Compound  Symmetry  System  Functional  Remark  Result
Ru2RhNi2Al5  P4mm, tetragonal  -  PBEsol  -  formation energy from the elements -0.75 eV atom⁻¹
V2Al3  C2/m, monoclinic  neutral missing vanadium atom, 30 atoms per supercell  r2SCAN  -  average outward movement of the atoms coordinating the defect site -0.043 angstrom; largest displacement magnitude among host-lattice atoms 0.230 angstrom
Ca5PdAu4  -  (110) film, ~8 Å thick, outermost Au replaced by Ag  HSE06  -  density of states within about 0.2 eV of the Fermi energy 0.475 states/eV per atom
Ge2Bi2Se5  -  sheet  TASK  -  calculated widest DOS gap near the Fermi level E_F 1.235 eV; calculated energy separation between the highest filled and lowest empty states 1.235 eV
CdHg2S2Se  C2, monoclinic  neutral missing sulfur atom, 24-atom cell, μ_i = μ_i(pure element)  mBEEF  doubtful: it includes the strain energy of another functional's geometry  formation enthalpy 1.01 eV
Mg3SeTe2  Cc  -  r2SCAN  -  electron band mass 0.20 m0
BaAuNiSn2  -  (100) film, about 9 Å thick, orientation given in the ordered crystal's axes, with germanium in place of the outermost tin  HSE06  -  density of states within about 0.2 eV of the Fermi energy 0.503 states/eV per atom
ordered Sr0.5Ca0.5Y2S4  R3m, rhombohedral  neutral oxygen at an interstitial site, 28-atom cell, μ_i = μ_i(pure element)  MACE-MPA-0 (machine-learned potential)  -  formation enthalpy -1.74 eV
BaBi2O4  R-3m, rhombohedral  sheet, 2 ML  PBEsol  -  calculated E_g 2.30 eV
HfTiZnGa  I-4m2  (100) surface, 6.2 Å film  HSE06  doubtful: it includes the strain energy of another functional's geometry  surface formation energy 1.77 J m⁻²
La2PtPd  -  (11-20) film, approximately 8 Å thick, {110} in cubic notation, with lutetium replacing the outermost lanthanum  PBEsol  -  ⟨d_NN⟩ 2.746 angstrom; vertical distance between the top and bottom atoms 6.333 angstrom; distance from a substituent to the closest unsubstituted atom of the slab 2.685 angstrom
Heusler ZrNi2Ga(1 1 0) surface  Fm-3m, cubic  4.3 Å thick film  HSE06  -  vacuum work function 3.73 eV
Ba2CN2I2(0 1 0) surface  C2/m, monoclinic  4.7 Å thick film  r2SCAN  -  conduction band minimum below the vacuum level 1.63 eV
YSc2ZrSb2  I4mm, tetragonal  -  PBEsol  -  density of states within about 0.2 eV of the Fermi energy 1.069 states/eV per atom; modulus of rigidity (Hill average) 46.02 GPa; Hill-averaged Young's modulus 117.2 GPa; elastic stiffness coefficient c11 120.5 GPa; elastic stiffness coefficient c12 60.32 GPa; elastic stiffness coefficient c13 64.18 GPa
ordered Ga0.8Al0.2Sb  Cm, monoclinic  neutral missing gallium atom (site 2 of 4), 30-atom cell, μ_i = μ_i(pure element)  LDA  doubtful: it includes the strain energy of another functional's geometry  formation enthalpy 2.22 eV
A15 Mo3Ge  -  molybdenum-site tungsten, 4.17% W doping  r2SCAN  -  density of states within about 0.4 eV of the Fermi energy 0.481 states/eV per atom
TaCu5  -  (101) film, ~10 Å slab cut parallel to {301} of the tetragonal parent structure, with Ag occupying the outermost Cu sites  r2SCAN  -  vacuum work function 4.43 eV
BaAu3Si  I4mm, tetragonal  gold-site platinum (9-fold site), 1 of 15 replaced  optB88-vdW  doubtful: it includes the strain energy of another functional's geometry  substitutional energy -0.26 eV
ordered Hf0.5Zr0.5SnS4(1 0 0) surface  I-4m2, tetragonal  12.5 Å thick film  SCAN+rVV10  -  conduction band minimum below the vacuum level 5.47 eV
AgPSe(1 0 0) surface  Pnma, orthorhombic  6.1 Å thick film  HISS+SOC  doubtful  conduction band minimum below the vacuum level 4.71 eV
Ca2SnTe3(11-20) surface  P-3m1, trigonal  13.4 Å thick film  HISS  -  calculated smallest direct gap 1.957 eV
ordered BeZnS1.6Te0.4  Cm, monoclinic  -  HSE06  -  calculated widest DOS gap near the Fermi level E_F 1.963 eV; calculated energy separation between the highest filled and lowest empty states 1.963 eV
In3GaAs4  Pmm2  -  vdW-DF-cx  -  calculated energy separation between the highest filled and lowest empty states 0.037 eV
Zr3Fe  P4/mmm, tetragonal  iron-site manganese, 1 of 8 replaced  PBEsol  -  density of states within about 0.4 eV of the Fermi energy 1.143 states/eV per atom; spin polarisation near the Fermi level 1.64 %; total spin moment per cell 2.714 μB; highest spin moment of any atom 0.734 μB